First-principles data

zinc-blende SiGe, Oᵢ–P_Ge center, an ordered alloy, charge +1, Cs symmetry, local vibrational mode: the highest of 7, mainly a stretch of Si-O by r²SCAN -> harmonic frequency 1031 1/cm, harmonic wavenumber for a supercell of 64 lattice sites with single-k-point sampling 1037 1/cm, harmonic wavenumber after ¹⁶O → ¹⁸O isotopic substitution of the defect's oxygen 987 1/cm, harmonic frequency with one ²⁸Si atom 1.60 Å from the defect's O replaced by ³⁰Si 1023 1/cm
Ge(111) with 100% of its topmost atoms present as Ge–H (one H each), band of the symmetric N-C stretch of CH3 bonded to N (3 modes per cell) at the reacting site after the step Ge-H* + Hf(NMe2)4 → Ge-Hf(NMe2)3* + HNMe2, cell area 1.2 nm² by r²SCAN+rVV10 (remark: the product may have lower forms) -> harmonic band position averaged over modes with intensities as weights 967 1/cm, vibrational wavenumber in the harmonic approximation with hydrogen exchanged for deuterium 839 1/cm
Ni at the coincidence interface of Rh(111) with TiN(001), one solute atom per 1.00 nm², matched at 16:11 surface cells, rotated by 4.3°, TiN strained by 2.4% and -0.8% by GGA-PBEsol (remark: the same calculation in r2SCAN missed its lab check; an idealized interface, with no sites tried inside the TiN) -> Rice-Wang change in work of separation per solute atom, solute on the Rh fracture surface (negative if embrittling) 0.12 eV
β-Si3N4(0001) with 6.0 NH2 and 6.0 NH per nm², band of the Si-N stretch of NH2 bonded to Si (mixed with the motion of the slab's own bonds; 2 modes per cell) at the reacting site after the step N-H* + RuCp2 → N-Ru(C5H5)* + CpH, 1.5 nm² cell by rev-vdW-DF2 (remark: the product may have lower forms) -> average length of the bonds undergoing the stretching vibration 1.726 Å
the gas-phase dissociative ionization e⁻ + Ga(MeCp)Me → Ga(MeCp) + CH3⁺ + 2 e⁻ by CCSD(T)//ωB97X-D3(BJ) (remark: not checked against measurements) -> thermochemical threshold at 0 K 10.09 eV
the reaction AlI* → Al* + I* on Al-terminated D023-ZrAl3(110) by harmonic transition-state theory on r²SCAN+rVV10//rev-vdW-DF2 (remark: the same calculation in rev-vdW-DF2 missed its lab check on barriers) -> log10 k_fwd (s⁻¹) at 200 °C 9.3, log10 k_fwd (s⁻¹) at 300 °C 9.9, log10 k_fwd (s⁻¹) at 400 °C 10.3, log10 of the reverse rate constant in s⁻¹ at 300 °C, per site at unit coverages 6.3, log10 of the reaction probability per incident gas molecule at 300 °C 0.0
GaN, Li_Ga–As_N center, lowest-energy configuration for each charge state by DD-r²SCAN (remark: not checked against measurements) -> defect relaxation volume in charge state -1 at EF = E_VBM 13.8 Å³, defect relaxation volume in charge state -1 at EF = E_CBM 7.7 Å³, rate of change of the formation energy with equibiaxial tensile strain in (001), charge -1, Fermi level at the top of the valence band -357 meV/%, slope of defect formation energy vs. tensile strain, uniaxial stress along [100], charge -1, Fermi level at the valence band edge -120 meV/%
W (Im-3m), ordered alloy with Ir on 1 of 16 W sites, neutral W15Ir cell of symmetry Pm-3m, in tension along [100], other stresses relaxed by RPBE -> true tensile stress at 1% strain 3.34 GPa, true tensile stress at 2.5% strain 7.84 GPa, true tensile stress at 5% strain 13.9 GPa, true tensile stress at 7.5% strain 18.3 GPa, true tensile stress at 10% strain 20.8 GPa, true tensile stress at 12.5% strain 21.3 GPa
corundum (Al₂O₃), La_Al–La_Al center, lowest-energy configuration for each charge state by HSE (remark: the supercell may bias an open shell's anisotropy; not checked against measurements) -> lowest principal value of the elastic dipole tensor for q = -1, EF = E_VBM (positive = expansive) 38.0 eV, intermediate principal value of the elastic dipole tensor (positive = expansive) for charge state -1, Fermi level at the VBM 73.2 eV, most positive principal value of the elastic dipole tensor for charge state -1, Fermi level pinned at the VBM (positive for an expansive defect) 77.7 eV
bare m-ZrO₂(1̄11) surface, O atom (in CH3O; bonded to C, and to 2 Zr of the surface) of reacted SiMe3(OMe) (split into C3H9Si (on O) and CH3O (on Zr)), 0.75 nm⁻² coverage by PBEsol ΔSCF on r²SCAN+rVV10 geometries (remark: not checked against measurements; other products may be lower) -> core-level O 1s binding-energy shift (relative to O bonded to C and Si in gaseous SiMe3(OMe)) -1.55 eV
OH-terminated α-cristobalite SiO₂(101) with 4.9 single Si-OH groups per nm², band of the Mo-O stretch of O bonded to Mo (the higher in wavenumber of 2 such; one mode per cell) at the reacting site after the step O-SiMe3* + MoO2Cl2 → O-MoO2Cl* + SiMe3Cl (earlier: SiMe3(NMe2) binds at O-H and loses NMe2 as HNMe2), cell area 1.6 nm² by GGA-PBEsol (remark: such values missed their lab check in r2SCAN+rVV10; the product may have lower forms) -> harmonic vibrational frequency 998 1/cm
single Cl atom on free-standing monolayer 1H-MoS₂ with two S vacancies, one per face, as close together as possible, atom at the site where it lands by r²SCAN+rVV10 -> maximum guest harmonic frequency in the rigid-sheet approximation 282 1/cm, 2nd highest harmonic vibrational frequency of the guest (sheet fixed) 278 1/cm, 3rd highest harmonic wavenumber of the guest with the sheet frozen 274 1/cm
the reaction Rh(EtCp)(chd)* + H* → Rh(chd)* + EtCpH* on Rh(111) precovered with 10.2 H per nm², 1.57 nm² cell, EtCpH: 1-ethylcyclopentadiene, chd: 1,3-cyclohexadiene by RPBE//rev-vdW-DF2 (remark: the path may rise further; only an estimate, as no saddle converged) -> transition-state energy relative to the separately adsorbed reactants 1.18 eV
a-InGaO (In:Ga = 1:5), O atom (bonded to 1 In and 2 Ga; 3.04 Å from the defect) at interstitial H (charge +1; as a hydroxyl; nearest metals Ga at 2.4 Å, Ga at 2.6 Å, Ga at 2.9 Å, Ga at 2.9 Å and In at 3.1 Å) by LAK on r²SCAN geometries (remark: such values missed their lab check; a learned potential made the glass; includes a lasting rearrangement of the glass) -> C_Q(¹⁷O) 4.28 MHz
reaction Ti(N(CH3)2)2Cl2* + H* → Ti(N(CH3)2)Cl2* + HN(CH3)2* on Si-terminated C49-TiSi2(021) (axes a < c < b) by harmonic transition-state theory on RPBE//rev-vdW-DF2 -> log10 of the forward reaction rate per site in s⁻¹ at unit coverages and 200 °C -7.0, log10 of the forward reaction rate per site in s⁻¹ at unit coverages and 300 °C -3.4, log10 of the forward reaction rate per site in s⁻¹ at unit coverages and 400 °C -0.9, log10 of the reverse rate constant in s⁻¹ at 300 °C, per site at unit coverages -7.4
anatase TiO2 (I41/amd), Cr on Ti's site, net spin 2 μB at charge 0 and 3 μB at charge -1 by r²SCAN (remark: the carrier changes its orbital on the way; from an extrapolated curve; such barriers missed their lab check, and real ones can be far lower) -> ΔEb for electron capture, q = 0 (classical, from potential energy curves along the configuration coordinate) 0.00 eV
amorphous Ga-Zn oxide (Ga:Zn = 1:1), H atom (neighbours Ga at 1.56 Å (which has 3 O); nearest O at 2.78 and 2.80 Å) at an O vacancy holding one H (charge -1; as H on metal; the missing O was bonded to 1 Ga and 3 Zn; nearest metals Ga at 1.8 Å, Zn at 2.6 Å, Zn at 2.6 Å, Zn at 2.7 Å and Ga at 2.8 Å) by LAK on r²SCAN geometries (remark: such values missed their lab check, which had only other elements; a learned potential made the glass; metals trap two of the electrons; includes a lasting rearrangement of the glass) -> ²H quadrupolar coupling constant (C_Q) 0.077 MHz, electric-field-gradient (EFG) asymmetry η 0.02
o-HfO₂ (Pca2₁), Hᵢ–Ta_Hf center, q = -3, S = 1/2, approximately C1 symmetry by r²SCAN on HSE06 geometries (remark: the electron may be partly the host's own) -> summed spin population Σρ(H) 0.07 electrons, summed spin population Σρ(Hf) 0.08 electrons, summed spin population Σρ(O) 0.23 electrons, summed spin population Σρ(Ta) 0.63 electrons
Cl-Si(100) surface (2×1, 1 Cl on each dimer atom), etch step Cl(g) → Cl (on the site's own Si and its neighbour Si), with the surface's Si-Si (the named bond) parted (the first reaction of Cl• near the Si-Si dimer bond of (*Si)2(*SiCl)SiCl; doped with As; As in place of a subsurface Si, two bonds from the site), 1.18 nm² surface cell by r²SCAN+rVV10 (remark: not checked against measurements; a state is metallic, and so sensitive to the k-mesh; for very heavy doping, and the dopant's effect is uncertain by about 0.1 eV; without the halogen atom's spin-orbit coupling) -> energy of reaction (infinitely separated reactants to product) -2.41 eV
the reaction Mo((CH3)3CN)(N(CH3)2)2* → Mo((CH3)3CN)(N(CH3)2)* + N(CH3)2* on Mo/N-terminated β-Mo2N(001) by r²SCAN+rVV10//rev-vdW-DF2 (remark: the same calculation in rev-vdW-DF2 missed its lab check; the program warned about an electronic state; only an estimate, as no saddle converged) -> forward barrier Ea,fwd, referenced to the adsorbed reactant 0.51 eV
GaP (F-43m), interstitial Li at the P core of the 90° Shockley partial, Burgers vector 1/6⟨112⟩, line along ⟨110⟩, glide plane (111), core structure: glide set, with the double-period reconstruction, one defect per 15.4 Å of line by dielectric-dependent r²SCAN hybrid on r²SCAN geometries (remark: the same calculation in r2SCAN missed its lab check in Si; includes the potential of a charged line, which depends on the cell) -> segregation energy from the bulk (charge state +1) to the dislocation core (charge state -1), Fermi level at mid-gap, sign chosen so that positive means attraction 0.41 eV
zinc-blende ZnS (F-43m), N on S's site, charge -1, atom: Zn with 1 N at 1.95 Å and 3 S at 2.42 Å, 2.0 Å from the defect by r²SCAN ΔSCF (remark: such values missed their lab check, which had only other elements) -> EB(Zn 2p) − EB(Zn 2p, perfect crystal) -0.87 eV, initial-state contribution to the Zn 2p core-level shift relative to the perfect crystal -0.94 eV, core-hole screening component of the zinc 2p XPS chemical shift vs. the defect-free crystal 0.07 eV
bulk InSb (F-43m) in which 3.12% of the indium sites are occupied by lead (impurity density 4.5×10²⁰ cm⁻³), non-SOC calculation, ordered array of charge-neutral dopants, undoped r2SCAN+rVV10 cell parameters by LAK on r²SCAN geometries (remark: not checked against measurements; its carriers are neither clearly free nor bound) -> ΔE_VBM (doped minus undoped, host cores aligned) -0.010 eV, valence-band-edge spectral weight after doping 99 %, fraction of the valence band edge state on lead 0.7 %, valence band edge spin splitting (minority minus majority) 0.015 eV
Mn adatom at a close-packed Pt(100) step by transition-state theory on PBEsol with r²SCAN+rVV10's prefactor (remark: the same calculation in r2SCAN+rVV10 missed its lab check on barriers; the prefactor is assumed, and may be tenfold off) -> exchange-mediated step-descent rate per path, 25 °C 0.0011 s⁻¹, exchange-mediated step-descent rate per path, 100 °C 1.5 s⁻¹, exchange-mediated step-descent rate per path, 250 °C 5400 s⁻¹, exchange-mediated step-descent rate per path, 400 °C 510000 s⁻¹
reaction HCl* → Cl* + H* on Si-terminated PtSi(011) (axes b < a < c) precovered with 6.3 Cl per nm², surface cell area 1.58 nm² by r²SCAN+rVV10//rev-vdW-DF2 (remark: the same calculation in rev-vdW-DF2 missed its lab check on clean surfaces' barriers; the surface itself rearranges) -> forward barrier Ea,fwd, referenced to the adsorbed reactant 0.69 eV, TS energy vs. gas-phase reactant 0.52 eV, difference in gas-referenced transition-state energy between the covered and clean surfaces (covered − clean) 0.68 eV
O-site N dopant in a-InGaZnO₄, at an O site that in the defect-free host had Ga at 1.92 Å, Zn at 2.00 Å, Ga at 2.11 Å and In at 2.25 Å by HSE (remark: a learned potential made the glass; not checked against measurements, and a related check on crystals missed; a single hole may be bound too weakly; one site in one model) -> Ec − ε(+1/0) 0.64 eV, ε(+1/0) − Ev 1.78 eV
Al2SbAs (P-4m2), interstitial W, an ordered alloy by r²SCAN+rVV10 with HSE06 band edges (remark: a lower state may be missing; a further charge may be stable) -> q_min (lowest stable charge state) 0.00 e
HfZrO4 (Pc), W on Hf's site next to a vacancy of O, polar orthorhombic phase, Hf and Zr in alternate (001) planes, charge -1, spin 1/2, on the O site with 1 Hf and 2 Zr at a mean 2.11 Å, about C1 symmetry, nucleus: W with 5 O at 2.02 to 2.28 Å and 1 Zr at 2.81 Å, part of the defect and with the most spin by DD-PBE0 on HSE06 geometries (remark: transition-metal guests' couplings missed their lab check; this charge is never the stable one; the ground state is unsure; much of the isotropic part may be the PAW potential's error; the PAW potential made test molecules' isotropic parts too large; the orbital term is left out, and may be large; the isotropic part lacks core polarization) -> tungsten-183 isotropic HFCC -142 MHz
decomposition of adsorbed Ru(CO)₅ to adsorbed Ru(CO)₄ and adsorbed CO on Ru(0001) with 10.1 preadsorbed H atoms per nm², surface cell area 1.59 nm² by harmonic transition-state theory on r²SCAN+rVV10//rev-vdW-DF2 (remark: the same calculation in rev-vdW-DF2 missed its lab check on clean surfaces' barriers; a ligand is bound by another atom than usual; an adsorbed state may be short-lived; it may split as it lands; the search may have missed a lower arrangement of the layer; may be too fast, as any rise to the separated fragments isn't counted) -> log10 k_fwd (s⁻¹) at 200 °C 9.2, log10 k_fwd (s⁻¹) at 300 °C 10.1, log10 k_fwd (s⁻¹) at 400 °C 10.8
Ru(acac)2(CO)2 adsorbed on Al-terminated RuAl(100) precovered with 11.2 H per nm², 1.61 nm² cell, acac: acetylacetonate by rev-vdW-DF2 -> shortest adsorbate-to-substrate O–Al bond distance 1.78 Å, shortest adsorbate-to-substrate C–Al bond distance 2.08 Å, maximum Ru–C bond distance in the adsorbate 2.36 Å, longest C-C bond length in the adsorbate 1.52 Å, maximum Ru–O bond distance in the adsorbate 2.31 Å, maximum C–O bond distance in the adsorbate 1.46 Å
gas-phase abstraction Mo(PhMe)2 + OH → Mo(cyclo[C(CH2)CHCHCHCHCH])(PhMe) + H2O by transition-state theory with Eckart tunneling on ωB97M-V//ωB97X-D3(BJ) (remark: not checked against measurements; in ωB97M-V at 300 °C it's limited by collisions, so only an upper bound; overstated, as the saddle lies below the reactants) -> log10 of the reaction efficiency k/k_coll at 100 °C in the high-pressure limit 0.0, log10 of the reaction efficiency k/k_coll at 200 °C in the high-pressure limit 0.0, log10 of the reaction efficiency k/k_coll at 300 °C in the high-pressure limit 0.0, log10 of the reaction efficiency k/k_coll at 400 °C in the high-pressure limit 0.0
galena (PbS) (Fm3̄m), Siᵢ defect by r²SCAN+rVV10 with HSE06 band edges (remark: a lower state may be missing; spin-orbit coupling matters here, and is left out; this method missed its lab check) -> ε(+4/+2) − Ev 0.56 eV, Ec − ε(+4/+2) 0.24 eV